According to sX-LDA, Ga2Al2Te3Se3 in P1 (remark: doubtful: it includes the strain energy of another functional's geometry) has a ΔH_mix relative to GaAlTe3 (Cc) and GaAlSe3 (Cc) of 26.66 meV atom⁻¹.